Calculated properties

Ti3AlC (Pm-3m), dilute Co solute by DFT-r2SCAN (remark: it replaces Al; with a chemical potential of -0.95 eV for the replaced atom) -> heat of solution with respect to the pure elemental solute 0.08 eV
CuB0.107Al0.893Se2 (I-42d), random substitutional alloy by DFT-r2SCAN -> mixing enthalpy ΔH_mix 9.6 meV/atom, mixing enthalpy interaction parameter 0.400 eV per shared site, density 4.86 g/cm3, excess volume relative to Vegard's law 0.0 %
α-SnSe (Pnma), antisite selenium on the tin sublattice, under the most favorable growth conditions for the defect by r2SCAN+rVV10 with HSE06 band edges (remark: further charges may be stable) -> midgap formation energy 1.66 eV
La-Pd-Ga compound LaPd2Ga2 (P4/nmm), (100) surface plane, terminated by LaPd2Ga2 over LaPd2Ga2 by DFT-r2SCAN -> surface energy γ 1.16 J m⁻²
L12 Pt3Ag (Pm-3m), dilute Bi impurity by DFT-r2SCAN (remark: it replaces Ag; with a chemical potential of -0.16 eV for the replaced atom) -> heat of solution with respect to the pure elemental solute -0.02 eV
GdTi0.5V0.5O3 (Pnma), random substitutional alloy by r2SCAN+U -> site-averaged size of the atomic-sphere spin moment on gadolinium 6.82 Bohr magnetons, site-averaged size of the atomic-sphere spin moment on titanium 0.26 Bohr magnetons, site-averaged size of the atomic-sphere spin moment on vanadium 1.90 Bohr magnetons
A15 V3Pd (Pm-3n), (100) surface, ending in half a plane of V over V2Pd by DFT-r2SCAN -> direction-averaged surface stress (tensile positive) 1.5 N/m
LaSiP3 (P21/c), (010) surface, ending in P over La by DFT-r2SCAN -> calculated electronic band gap of the surface 0.96 eV